{"compound": "Cd2HgTe3", "space_group": "I-4m2, No. 119", "system": "Bi incorporated on the Te sublattice (Bi_Te) (next to 4 Cd), sublattice concentration 1/15", "method": "r2SCANh", "remark": "doubtful", "total magnetic moment per cell [μB]": 1.004}